Calculated properties

[r²SCAN+rVV10//rev-vdW-DF2] CH₃OH on CH₂CHCH₂/Rh(111) at a precoverage of 3.0 CH₂CHCH₂/nm², cell cross-section 1.01 nm^2 (remark: the same calculation in rev-vdW-DF2 missed its lab check on clean surfaces; the slab's lower magnetic state isn't used): E_ads (negative if bound) = -0.58 eV
[LAK on r²SCAN geometries] reduced-density amorphous InGaZnO₄ (ρ = 4.75 g cm⁻³), Zn atom (bonded to 4 O; 3.25 Å from the defect) at an O vacancy (charge 0; the missing O was bonded to 2 In and 1 Ga; nearest metals Ga at 1.9 Å, In at 1.9 Å, In at 2.4 Å, Zn at 3.3 Å and Zn at 3.4 Å) (remark: such values missed their lab check; a learned potential made the glass; the structure isn't a minimum in HSE06): ⁶⁷Zn quadrupole coupling constant (C_Q) = 39.3 MHz
[vdW-DF2] adsorbed HCHO on clean Pnma NiSi(010), with b the shortest cell edge, intact molecule, surface coverage 0.89 nm^-2 (remark: not checked against measurements; the thin slab distorts; the surface is metastable, as it has a lower form): adsorption energy E_ads (negative = exothermic) = -1.96 eV
[rev-vdW-DF2] Mn_3/ML-WSe₂ (ML = monolayer), lowest-energy structure found, unreacted with the surface (remark: the same calculation in r2SCAN+rVV10 missed its lab check; the heaped form may be barely stable, or a saddle): per-atom dissociation energy of the supported cluster into isolated adatoms = 0.88 eV, detachment energy of one atom to an isolated adatom = 1.66 eV, per-atom atomisation energy of the adsorbed cluster into gas-phase atoms, leaving the clean slab = 1.33 eV